Simulation summary

compound & space group & theory & Mg–Pt nearest-neighbor distance [Å] & Pt–Zn nearest-neighbor distance [Å] \\
\hline
ZnPt$_4$Mg$_3$ & I4/mmm & r2SCAN & 2.69 & 2.69 \\